Calculated properties

[r2SCAN+rVV10 on rescaled PBEsol geometries] copper (Fm-3m, cubic), H adatom on the (111) surface, unreconstructed (557) vicinal, 12.4 Å wide terraces bounded by close-packed A steps (square microfacets), H in mid-terrace hcp hollows with 3 bonds to terrace Cu, adsorbates 7.6 Å apart parallel to the steps (remark: not checked against measurements): energy relative to its best terrace site = 0.03 eV